Formula  Symmetry  System  Method  Remark  Result
M'-LuTaO₄  P2/c  -  PBE  doubtful: it includes the strain energy of another functional's geometry  E_form -3.18 eV atom⁻¹
TiTa3Co8  P-4m2  -  PBEsol  -  volumetric mass density 12.18 g cm⁻³; mean nearest-neighbor separation 2.464 Å; unit-cell edge length a 4.678 Å; c-axis length 6.617 Å; mean distance d_avg of the 16 nearest atoms from the Ta site 2.775 Å
alpha-Ti  P6₃/mmc  (0001)-plane biaxial strain: +0.8%  PBEsol  without LO-TO splitting  maximum zone-center phonon frequency (no LO-TO splitting) 202 cm⁻¹
Fe₂CoPdNi₄  C2/m  -  PBE  -  E_form -0.04 eV atom⁻¹